Calculated properties

Q: What does DFT-PBE give for hexagonal yttrium monoaluminate (space group No. 194)?
A: The average electron effective mass is 0.41 m_0.